Simulation summary

formula  theory  length of the W-O bond to the dissociating ligand before dissociation [Å]  Wiberg-Mayer bond order to the leaving group (total)  relaxed force constant of the bond that breaks [N/m]  net charge on the dissociating ligand in the undissociated reactant from Bader analysis [e]  bond snapping energy (electronic, unrelaxed fragments) [kJ/mol]
gas-phase reaction WO2Cl2 → WOCl2 + O  PBE0-D3(BJ)  1.687  1.84  936  -0.85  721
gas-phase reaction W(OMe)6 → W(OMe)5 + OMe  PBE0-D3(BJ)  1.907  0.82  315  -0.55  429
gas-phase reaction WCl5(OMe2) → WCl5 + Me2O  PBE0-D3(BJ)  2.190  0.33  104  0.10  147
gas-phase reaction WOF4(OMe2) → WOF4 + Me2O  PBE0-D3(BJ)  2.365  0.18  67  0.07  102